DFT results

ilmenite-type ZnGeO3 in R-3 by HSE06 -> calculated smallest direct gap 4.602 eV, hole mass (harmonic mean over directions) 1.996 m_e
Cd₂BaCs₂Se₄ in C2/m, No. 12 by r2SCAN -> volume 35.9 Å³/atom
Cu₂Au₃ in R3̄m, No. 166, in the unit cell of Pd₃Cu₂ by PBEsol -> bulk modulus 304 GPa
AgCuIn in P-6m2 by LDA (remark: doubtful: it includes the strain energy of another functional's geometry) -> energy of formation 0.08 eV/atom
RePtS₄ in C2/m, No. 12 by r2SCAN (remark: doubtful: it includes the strain energy of another functional's geometry) -> energy of formation -0.30 eV/atom
BaCa2Zn2CdSn in R3m by PET-OMAD-S (machine-learned potential) -> shear modulus (Hill average) 17.18 GPa, Young's modulus (Hill average) 43.45 GPa, elastic constant C11 67.27 GPa, elastic constant C12 21.66 GPa, elastic constant C13 20.83 GPa, elastic constant C33 32.89 GPa
FeNi4Cu2 in C2/m by EAM (force field) -> lowest optical phonon at the zone centre (negative if imaginary) 100.1 cm⁻¹
Xe in P6₃/mmc, No. 194 by LDA -> calculated band gap 5.82 eV; vs experiment: Xe (solid, Fm-3m): band gap 9.3 eV (55 K)
Nb₆Ta in I4/mmm, No. 139, under biaxial strain of +1.6% in the (001) plane by HSE06 (remark: doubtful) -> energy relative to the unstrained cell 5.818 meV/atom
TiAl₂BaO₆ in P4/mmm, No. 123 by r2SCAN -> energy of formation -2.87 eV/atom
MnCuKCl₆ in P312, No. 149 by PBEsol+SOC -> net moment 0.33 μB/atom
Sb₂Ga₂SSe₅ in P3̄m1, No. 164, +1% [112̄0] uniaxial strain, lateral dimensions fixed by rev-vdW-DF2 -> density of states within about 0.2 eV of the Fermi level 0.184 states/eV per atom, energy relative to the unstrained cell 0.611 meV/atom, uniaxial stress, positive in tension 0.865 GPa
Ta2NbWSe8 in Pmm2, +4.5% biaxial strain in the (010) plane, other dimensions held by r2SCAN+rVV10 -> density of states within about 0.4 eV of the Fermi level 0.563 states/eV per atom, energy relative to the unstrained cell 56.36 meV/atom, mean in-plane stress, positive in tension 8.438 GPa
RhCrTi₂ in P4/mmm, No. 123 by PBEsol -> energy of formation -0.48 eV/atom
Mo2S2SeTe, sheet, +0.8% biaxial strain in its plane by GW (G₀W₀@r2SCAN) -> calculated smallest direct gap 2.169 eV
BaVNiP2 in I-4m2 by PBEsol+SOC -> density of states within about 0.2 eV of the Fermi level 0.451 states/eV per atom, largest spin moment on one atom 0.934 μB, largest orbital moment on one atom, in size 0.005 μB